DFT results

| Formula | Symmetry | experimental value | Functional | Formation energy per atom [eV/atom] |
|---|---|---|---|---|
| orthorhombic K₂CeS₃ | Cmmm, no. 65 | - | r2SCAN | -1.73 |
| DyHO | Pnma | - | r2SCAN | -2.52 |
| tetragonal TlMn₂F₆ | I-4m2, no. 119 | - | r2SCAN+U | -2.67 |
| trigonal YZnAsTe | P3m1, no. 156 | - | r2SCAN+rVV10 | -1.08 |
| Mn2Se3 | Immm | - | r2SCAN | -0.72 |
| tetragonal Ba₅OTe₄ | P4/nmm, no. 129 | - | r2SCAN | -2.26 |
| rhombohedral CoNi₂ZnGe | R3m, no. 160 | - | r2SCAN | -0.12 |
| tetragonal Rb₂Na₈O₅ | I4/mmm, no. 139 | - | PBE | -1.13 |
| orthorhombic CeLuPaO₆ | Cmcm, no. 63 | - | r2SCAN+U | -3.97 |
| hexagonal Sc₃NiAl₅ | P-62m, no. 189 | - | r2SCAN | -0.59 |
| cubic KClO₄ | - | KClO4 (Pnma): formation enthalpy -433 kJ/mol, or -0.748 eV/atom (298 K) | r2SCAN | -0.68 |
| orthorhombic LiSr₂AlO₄ | Cmc2₁, no. 36 | - | r2SCAN | -2.91 |